Calculated properties

rSCAN run on SnSb₂Te₄, two-dimensional (2D) nanosheet, -1% in-plane biaxial strain finished: CBM depth below vacuum = 3.99 eV